At the HSE06 at r²SCAN's lattice level, Hf on Si's site next to interstitial H in α-quartz SiO2 (P3221) (charge -1, C1 symmetry, local vibrational mode: the highest of 4, mainly a stretch of Hf-H) shows a harmonic wavenumber (72-site cell, one k-point) of 1639 cm-1.
According to LC-ωPBE-D3(BJ)/SMD//B3LYP-D4 with no outer waters, the aqueous conversion of [Si(C4H4O5)(OH)2(H2O)] (trigonal bipyramidal, singlet, ligand bound by 1 alcohol O and 1 carboxyl O, protonated at carboxyl O) to [Si(C4H5O5)(OH)3] (tetrahedral, singlet, ligand bound by 1 alcohol O, protonated at carboxyl O ×2) (balanced by liquid water; ligand, in any protonation state: L-malate) (remark: not checked against measurements) has a standard Gibbs energy change at 25 °C of -7.9 kJ/mol.
According to HSE06 on r²SCAN geometries, an O atom (bonded to 1 Ga and 2 Zn; 3.12 Å from the defect) at an O vacancy holding one H (charge -1; as H on metal; the missing O was bonded to 1 Ga and 3 Zn; nearest metals Zn at 1.4 Å, Zn at 1.4 Å, Zn at 1.6 Å, Zn at 3.4 Å and Zn at 3.4 Å) in amorphous In-Ga-Zn oxide (In:Ga:Zn = 1:3:6) (remark: such values missed their lab check; a learned potential made the glass; metals trap two of the electrons, and in HSE06 such forms are almost never as stable as charge +1) has a quadrupole coupling C_Q of ¹⁷O of 5.00 MHz.
At the HSE06-D3(BJ)//r²SCAN+rVV10 level, the reaction C4H12NSi* + H2O → C4H13NOSi + H* at a full inhibitor layer of bis(dimethylamino)dimethylsilane (bound by SiMe2(NMe2)2 + H* → SiC4H12N* + C2H7N; 2.0 per nm²) on amorphous TiO2 with 4.1 OH per nm² (1.46 nm² cell) (remark: r2SCAN+rVV10 missed its lab check on layers' densities and losses; one patch of a glass that a learned potential made) shows an activation barrier (from the adsorbed state) of 1.13 eV, a transition-state energy (relative to the separated reactants) of 0.47 eV, a reaction energy (from the separated reactants to the adsorbed products) of -0.25 eV, a reaction energy (from the separated reactants to the separated products) of 1.27 eV and a desorption energy of the gaseous product of 1.52 eV.